Relaxed structures from a DFT study of interstitial Li at the Lomer edge dislocation in Si (Fd-3m)

They can include metastable forms and reference structures, such as a clean host or a free molecule. Learned potentials proposed many of the starting structures, and made any amorphous part.

The defect in the dipole's cell (LiSi560, charge +1), relaxed in r2SCAN:
561
Lattice="19.118 -19.3038 -1.9265 19.1181 19.3038 1.9234 0 0 15.3992" pbc="T T T"
Si 27.352 -6.082 -0.064
Si 19.199 -17.249 -0.002
Si 21.216 -15.867 -0.002
Si 17.392 -15.84 -0.002
Si 15.892 -11.68 -0.001
Si 19.625 -11.741 -0.002
Si 23.465 -11.736 -0.002
Si 12.125 -11.554 -0.001
Si 25.448 -10.376 -0.003
Si 10.194 -10.29 -0.001
Si 14.049 -10.292 -0.001
Si 17.782 -10.319 -0.002
Si 21.549 -10.348 -0.003
Si 8.273 -6.472 -0.001
Si 12.114 -6.472 -0.001
Si 15.824 -6.31 -0.002
Si 19.525 -6.197 -0.003
Si 23.384 -6.174 -0.001
Si 31.29 -6.044 -0.003
Si 10.193 -5.237 -0.001
Si 6.49 -5.023 -0.001
Si 13.896 -5.023 -0.002
Si 17.574 -4.815 -0.003
Si 21.387 -4.806 -0.006
Si 25.267 -4.736 -0.018
Si 33.346 -4.74 -0.007
Si 29.338 -4.569 -0.022
Si 9.002 -1.245 -0.001
Si 11.384 -1.245 -0.001
Si 5.411 -0.766 0
Si 14.973 -0.765 -0.002
Si 1.542 -0.71 -0.001
Si 18.843 -0.708 -0.003
Si 22.711 -0.652 -0.016
Si 35.908 -0.665 -0.005
Si 26.656 -0.527 -0.02
Si 31.971 -0.53 -0.016
Si 18.852 -18.592 1.924
Si 17.579 -14.485 1.923
Si 21.393 -14.498 1.923
Si 19.531 -13.107 1.923
Si 23.395 -13.139 1.922
Si 15.826 -12.991 1.924
Si 10.194 -9.01 1.924
Si 14.048 -9.009 1.924
Si 17.78 -8.984 1.923
Si 21.544 -8.959 1.922
Si 25.439 -8.941 1.922
Si 29.322 -8.933 1.923
Si 8.262 -7.746 1.924
Si 12.125 -7.746 1.924
Si 15.892 -7.622 1.923
Si 19.623 -7.562 1.923
Si 23.463 -7.574 1.922
Si 27.376 -7.5 1.922
Li 27.303 -4.543 1.922
Si 10.193 -3.993 1.924
Si 6.583 -3.722 1.924
Si 13.802 -3.723 1.924
Si 17.381 -3.461 1.923
Si 21.195 -3.443 1.923
Si 33.485 -3.35 1.922
Si 25.096 -3.302 1.922
Si 29.384 -3.067 1.923
Si 8.505 -2.478 1.924
Si 11.881 -2.478 1.924
Si 4.987 -2.099 1.925
Si 15.396 -2.097 1.923
Si 19.186 -2.049 1.923
Si 23.001 -1.989 1.923
Si 35.581 -2.016 1.922
Si 31.625 -1.867 1.922
Si 27.04 -1.845 1.922
Si 7.938 1.893 1.924
Si 12.448 1.894 1.924
Si 3.938 2.02 1.925
Si 16.449 2.022 1.923
Si 20.305 2.06 1.923
Si 24.101 2.107 1.923
Si 34.523 2.105 1.921
Si 27.622 2.484 1.922
Si 31.002 2.482 1.923
Si 10.193 3.108 1.924
Si 6.044 3.341 1.924
Si 14.342 3.342 1.924
Si 18.287 3.44 1.924
Si 22.113 3.466 1.924
Si 25.7 3.728 1.923
Si 32.924 3.726 1.922
Si 29.313 3.996 1.922
Si 8.257 7.478 1.924
Si 12.134 7.48 1.924
Si 16.039 7.569 1.924
Si 19.88 7.564 1.924
Si 23.613 7.626 1.923
Si 27.38 7.749 1.923
Si 10.194 8.92 1.923
Si 14.059 8.932 1.923
Si 17.956 8.957 1.924
Si 21.723 8.986 1.923
Si 25.456 9.012 1.923
Si 23.681 12.994 1.923
Si 16.117 13.134 1.923
Si 19.978 13.108 1.923
Si 18.115 14.498 1.923
Si 21.929 14.488 1.923
Si 19.199 -17.249 3.849
Si 21.216 -15.867 3.848
Si 17.392 -15.84 3.849
Si 15.892 -11.68 3.849
Si 19.625 -11.741 3.848
Si 23.465 -11.736 3.847
Si 12.125 -11.555 3.849
Si 25.448 -10.376 3.848
Si 10.194 -10.29 3.849
Si 14.049 -10.292 3.848
Si 17.782 -10.319 3.849
Si 21.549 -10.348 3.848
Si 8.273 -6.472 3.849
Si 12.114 -6.472 3.849
Si 15.823 -6.31 3.849
Si 19.525 -6.197 3.848
Si 23.384 -6.174 3.846
Si 31.29 -6.044 3.848
Si 10.193 -5.237 3.849
Si 6.49 -5.023 3.849
Si 13.896 -5.023 3.849
Si 17.574 -4.815 3.848
Si 9.002 -1.245 3.849
Si 11.384 -1.245 3.849
Si 5.411 -0.766 3.85
Si 14.973 -0.765 3.849
Si 1.542 -0.71 3.85
Si 35.908 -0.665 3.848
Si 7.545 0.544 3.849
Si 12.84 0.544 3.849
Si 3.604 0.667 3.85
Si 16.78 0.669 3.849
Si 34.106 0.774 3.849
Si 28.122 1.254 3.847
Si 30.504 1.25 3.847
Si 10.194 4.569 3.849
Si 6.169 4.738 3.849
Si 14.219 4.739 3.849
Si 18.111 4.809 3.849
Si 21.927 4.821 3.849
Si 25.608 5.028 3.848
Si 33.016 5.026 3.847
Si 29.312 5.242 3.848
Si 8.232 6.031 3.849
Si 12.156 6.032 3.849
Si 16.109 6.168 3.849
Si 19.974 6.198 3.849
Si 23.679 6.314 3.848
Si 27.391 6.475 3.848
Si 31.233 6.475 3.847
Si 17.958 10.347 3.849
Si 21.724 10.321 3.848
Si 25.457 10.295 3.848
Si 14.064 10.365 3.849
Si 16.041 11.734 3.849
Si 19.88 11.742 3.848
Si 23.613 11.682 3.848
Si 12.137 11.816 3.849
Si 22.12 15.843 3.848
Si 18.298 15.866 3.848
Si 20.312 17.251 3.848
Si 27.352 -6.082 3.909
Si 21.387 -4.806 3.851
Si 25.268 -4.736 3.863
Si 33.346 -4.74 3.851
Si 29.337 -4.569 3.867
Si 18.843 -0.708 3.85
Si 22.711 -0.652 3.861
Si 26.655 -0.527 3.865
Si 31.971 -0.53 3.86
Si 20.646 0.719 3.85
Si 24.521 0.777 3.85
Si 18.851 -18.593 5.773
Si 17.579 -14.485 5.773
Si 21.393 -14.497 5.773
Si 19.531 -13.107 5.773
Si 23.395 -13.138 5.773
Si 15.826 -12.992 5.773
Si 10.194 -9.01 5.774
Si 14.048 -9.009 5.773
Si 17.78 -8.984 5.773
Si 21.546 -8.957 5.772
Si 25.436 -8.947 5.776
Si 29.325 -8.939 5.777
Si 8.262 -7.746 5.774
Si 12.125 -7.746 5.774
Si 15.892 -7.622 5.774
Si 19.624 -7.562 5.774
Si 23.465 -7.57 5.776
Si 27.375 -7.519 5.82
Si 10.193 -3.992 5.774
Si 6.583 -3.722 5.774
Si 13.803 -3.722 5.774
Si 17.385 -3.46 5.773
Si 21.21 -3.435 5.775
Si 25.16 -3.33 5.783
Si 33.468 -3.341 5.775
Si 29.315 -3.097 5.783
Si 8.505 -2.478 5.774
Si 11.882 -2.478 5.774
Si 4.987 -2.099 5.775
Si 15.399 -2.097 5.773
Si 19.193 -2.052 5.774
Si 23.047 -2.017 5.777
Si 35.573 -2.019 5.773
Si 27.057 -1.889 5.778
Si 31.576 -1.891 5.776
Si 7.939 1.893 5.774
Si 12.448 1.894 5.774
Si 3.938 2.02 5.774
Si 16.448 2.022 5.774
Si 20.304 2.06 5.776
Si 24.102 2.107 5.777
Si 34.523 2.105 5.774
Si 27.622 2.483 5.774
Si 31.002 2.482 5.774
Si 10.193 3.108 5.774
Si 6.044 3.341 5.774
Si 14.342 3.341 5.774
Si 18.287 3.44 5.774
Si 22.114 3.465 5.774
Si 25.7 3.727 5.773
Si 32.924 3.725 5.772
Si 29.313 3.996 5.772
Si 8.257 7.478 5.774
Si 12.134 7.48 5.774
Si 16.039 7.569 5.774
Si 19.88 7.564 5.774
Si 23.613 7.626 5.773
Si 27.38 7.749 5.773
Si 10.194 8.92 5.775
Si 14.059 8.932 5.775
Si 17.956 8.957 5.774
Si 21.723 8.986 5.773
Si 25.456 9.012 5.773
Si 23.681 12.994 5.773
Si 16.117 13.134 5.775
Si 19.978 13.108 5.774
Si 18.115 14.498 5.774
Si 21.929 14.488 5.773
Si 19.199 -17.249 7.698
Si 21.216 -15.868 7.697
Si 17.391 -15.841 7.698
Si 15.892 -11.68 7.698
Si 19.626 -11.74 7.698
Si 23.464 -11.738 7.698
Si 12.125 -11.555 7.698
Si 25.446 -10.378 7.702
Si 10.194 -10.29 7.699
Si 14.049 -10.292 7.698
Si 17.781 -10.319 7.698
Si 21.549 -10.347 7.698
Si 8.273 -6.472 7.699
Si 12.114 -6.472 7.698
Si 15.824 -6.31 7.698
Si 19.526 -6.195 7.698
Si 23.391 -6.166 7.699
Si 27.35 -6.028 7.709
Si 31.279 -6.034 7.699
Si 10.193 -5.237 7.699
Si 6.49 -5.023 7.699
Si 13.896 -5.023 7.699
Si 17.575 -4.815 7.698
Si 21.39 -4.806 7.699
Si 25.283 -4.74 7.7
Si 33.341 -4.74 7.699
Si 29.317 -4.571 7.701
Si 9.002 -1.245 7.698
Si 11.384 -1.245 7.699
Si 5.411 -0.766 7.699
Si 14.974 -0.765 7.698
Si 1.541 -0.71 7.699
Si 18.845 -0.708 7.699
Si 22.718 -0.662 7.7
Si 35.905 -0.665 7.697
Si 26.663 -0.537 7.702
Si 31.964 -0.539 7.7
Si 7.545 0.543 7.699
Si 12.84 0.544 7.699
Si 3.604 0.667 7.699
Si 16.781 0.669 7.698
Si 20.653 0.714 7.698
Si 24.527 0.77 7.699
Si 34.1 0.769 7.697
Si 28.123 1.249 7.697
Si 30.504 1.248 7.698
Si 10.194 4.569 7.699
Si 6.169 4.738 7.699
Si 14.219 4.739 7.699
Si 18.111 4.809 7.699
Si 21.927 4.82 7.699
Si 25.608 5.027 7.698
Si 33.016 5.026 7.697
Si 29.312 5.241 7.698
Si 8.232 6.031 7.7
Si 12.156 6.032 7.699
Si 16.109 6.168 7.699
Si 19.975 6.198 7.699
Si 23.68 6.313 7.698
Si 27.392 6.475 7.698
Si 31.233 6.475 7.697
Si 17.958 10.347 7.699
Si 21.724 10.321 7.698
Si 25.457 10.295 7.698
Si 14.062 10.367 7.7
Si 16.04 11.733 7.7
Si 19.88 11.742 7.699
Si 23.613 11.682 7.698
Si 12.136 11.818 7.704
Si 22.118 15.843 7.698
Si 18.294 15.868 7.699
Si 20.31 17.251 7.698
Si 18.851 -18.592 9.623
Si 17.579 -14.484 9.622
Si 21.392 -14.498 9.622
Si 19.531 -13.107 9.622
Si 23.394 -13.14 9.622
Si 15.826 -12.992 9.623
Si 10.193 -9.01 9.624
Si 14.048 -9.009 9.623
Si 17.78 -8.984 9.623
Si 21.548 -8.956 9.622
Si 25.445 -8.936 9.622
Si 29.316 -8.928 9.622
Si 8.262 -7.746 9.624
Si 12.125 -7.746 9.623
Si 15.892 -7.622 9.623
Si 19.624 -7.562 9.622
Si 23.466 -7.571 9.622
Si 27.375 -7.489 9.622
Si 10.193 -3.992 9.624
Si 6.583 -3.722 9.624
Si 13.804 -3.722 9.623
Si 17.386 -3.459 9.622
Si 21.211 -3.434 9.622
Si 25.16 -3.336 9.622
Si 33.466 -3.34 9.622
Si 29.315 -3.103 9.622
Si 8.505 -2.477 9.623
Si 11.882 -2.478 9.624
Si 4.986 -2.099 9.624
Si 15.399 -2.098 9.623
Si 19.194 -2.052 9.623
Si 23.051 -2.018 9.622
Si 35.572 -2.019 9.621
Si 27.057 -1.892 9.622
Si 31.572 -1.892 9.622
Si 7.938 1.893 9.624
Si 12.448 1.894 9.623
Si 3.938 2.02 9.624
Si 16.449 2.022 9.623
Si 20.306 2.057 9.623
Si 24.103 2.103 9.623
Si 34.522 2.103 9.621
Si 27.623 2.482 9.621
Si 31.002 2.481 9.622
Si 10.193 3.107 9.624
Si 6.043 3.34 9.624
Si 14.342 3.341 9.623
Si 18.288 3.439 9.623
Si 22.115 3.463 9.623
Si 25.701 3.726 9.622
Si 32.924 3.725 9.622
Si 29.313 3.995 9.622
Si 8.257 7.478 9.624
Si 12.134 7.479 9.625
Si 16.038 7.57 9.624
Si 19.88 7.564 9.623
Si 23.613 7.626 9.622
Si 27.38 7.749 9.622
Si 10.196 8.918 9.629
Si 14.058 8.933 9.625
Si 17.956 8.957 9.624
Si 21.723 8.986 9.623
Si 25.456 9.012 9.623
Si 23.681 12.994 9.622
Si 16.114 13.136 9.624
Si 19.977 13.109 9.623
Si 18.114 14.498 9.624
Si 21.929 14.488 9.623
Si 19.199 -17.249 11.547
Si 21.216 -15.868 11.547
Si 17.392 -15.84 11.547
Si 15.892 -11.68 11.548
Si 19.626 -11.74 11.547
Si 23.464 -11.738 11.546
Si 12.125 -11.555 11.548
Si 25.446 -10.378 11.542
Si 10.194 -10.29 11.548
Si 14.049 -10.292 11.548
Si 17.782 -10.319 11.548
Si 21.549 -10.347 11.546
Si 8.273 -6.472 11.549
Si 12.114 -6.472 11.548
Si 15.824 -6.31 11.548
Si 19.526 -6.195 11.547
Si 23.391 -6.166 11.545
Si 27.35 -6.028 11.535
Si 31.279 -6.034 11.545
Si 10.193 -5.237 11.548
Si 6.49 -5.023 11.549
Si 13.896 -5.023 11.548
Si 17.575 -4.815 11.547
Si 21.39 -4.806 11.546
Si 25.283 -4.74 11.543
Si 33.341 -4.74 11.546
Si 29.317 -4.571 11.543
Si 9.002 -1.245 11.548
Si 11.384 -1.245 11.549
Si 5.411 -0.766 11.549
Si 14.974 -0.765 11.548
Si 1.541 -0.71 11.549
Si 18.845 -0.708 11.547
Si 22.718 -0.662 11.545
Si 35.905 -0.665 11.545
Si 26.663 -0.537 11.543
Si 31.964 -0.539 11.544
Si 7.545 0.543 11.549
Si 12.84 0.544 11.548
Si 3.604 0.667 11.549
Si 16.781 0.669 11.548
Si 20.653 0.714 11.547
Si 24.527 0.77 11.547
Si 34.1 0.769 11.545
Si 28.123 1.249 11.546
Si 30.504 1.248 11.547
Si 10.194 4.568 11.549
Si 6.168 4.738 11.549
Si 14.219 4.738 11.548
Si 18.111 4.809 11.547
Si 21.927 4.82 11.547
Si 25.608 5.027 11.546
Si 33.016 5.026 11.546
Si 29.312 5.241 11.546
Si 8.232 6.03 11.549
Si 12.157 6.03 11.548
Si 16.109 6.168 11.548
Si 19.975 6.198 11.548
Si 23.68 6.313 11.547
Si 27.391 6.475 11.547
Si 31.233 6.475 11.546
Si 17.957 10.347 11.549
Si 21.724 10.321 11.547
Si 25.457 10.295 11.547
Si 14.06 10.369 11.549
Si 16.039 11.734 11.549
Si 19.88 11.742 11.548
Si 23.613 11.682 11.547
Si 12.133 11.819 11.549
Si 22.118 15.843 11.548
Si 18.293 15.868 11.548
Si 20.31 17.251 11.548
Si 27.376 -7.519 13.423
Si 18.852 -18.592 13.472
Si 17.579 -14.485 13.472
Si 21.393 -14.497 13.472
Si 19.531 -13.107 13.472
Si 23.395 -13.138 13.471
Si 15.826 -12.991 13.473
Si 10.193 -9.01 13.473
Si 14.048 -9.009 13.473
Si 17.78 -8.984 13.473
Si 21.546 -8.957 13.472
Si 25.436 -8.947 13.468
Si 29.325 -8.939 13.468
Si 8.262 -7.746 13.474
Si 12.125 -7.746 13.473
Si 15.892 -7.622 13.473
Si 19.624 -7.562 13.471
Si 23.465 -7.57 13.468
Si 10.193 -3.992 13.473
Si 6.583 -3.722 13.474
Si 13.803 -3.722 13.473
Si 17.385 -3.459 13.472
Si 21.21 -3.435 13.469
Si 25.16 -3.33 13.461
Si 33.468 -3.341 13.469
Si 29.315 -3.097 13.461
Si 8.505 -2.477 13.473
Si 11.882 -2.478 13.474
Si 4.987 -2.099 13.474
Si 15.398 -2.097 13.472
Si 19.193 -2.052 13.471
Si 23.047 -2.017 13.468
Si 35.573 -2.019 13.47
Si 27.057 -1.889 13.467
Si 31.576 -1.891 13.468
Si 7.939 1.893 13.474
Si 12.448 1.894 13.473
Si 3.938 2.02 13.474
Si 16.449 2.022 13.472
Si 20.304 2.06 13.469
Si 24.102 2.107 13.468
Si 34.523 2.105 13.468
Si 27.622 2.484 13.469
Si 31.002 2.482 13.471
Si 10.193 3.108 13.473
Si 6.044 3.34 13.473
Si 14.342 3.341 13.474
Si 18.287 3.44 13.472
Si 22.114 3.465 13.472
Si 25.7 3.727 13.472
Si 32.924 3.725 13.471
Si 29.313 3.996 13.472
Si 8.257 7.478 13.473
Si 12.134 7.478 13.472
Si 16.039 7.57 13.473
Si 19.88 7.564 13.473
Si 23.613 7.626 13.472
Si 27.38 7.749 13.472
Si 10.196 8.918 13.468
Si 14.058 8.933 13.472
Si 17.956 8.957 13.473
Si 21.723 8.986 13.472
Si 25.456 9.012 13.472
Si 23.681 12.994 13.472
Si 16.114 13.136 13.473
Si 19.977 13.109 13.473
Si 18.114 14.498 13.473
Si 21.929 14.488 13.473
Si 7.545 0.544 15.398
Si 12.839 0.544 15.398
Si 3.604 0.667 15.399
Si 16.78 0.669 15.397
Si 20.646 0.719 15.395
Si 24.521 0.777 15.395
Si 34.106 0.774 15.394
Si 28.122 1.254 15.396
Si 30.504 1.25 15.397
Si 10.194 4.569 15.398
Si 6.169 4.738 15.398
Si 14.219 4.739 15.398
Si 18.111 4.809 15.398
Si 21.927 4.821 15.397
Si 25.608 5.028 15.396
Si 33.016 5.026 15.396
Si 29.312 5.242 15.397
Si 8.232 6.031 15.398
Si 12.156 6.032 15.398
Si 16.109 6.168 15.398
Si 19.975 6.198 15.398
Si 23.679 6.314 15.397
Si 27.391 6.475 15.397
Si 31.233 6.475 15.396
Si 17.958 10.347 15.398
Si 21.724 10.321 15.397
Si 25.457 10.295 15.397
Si 14.062 10.367 15.398
Si 16.041 11.733 15.397
Si 19.88 11.742 15.398
Si 23.613 11.682 15.397
Si 12.136 11.819 15.393
Si 22.118 15.843 15.398
Si 18.294 15.868 15.397
Si 20.31 17.251 15.397
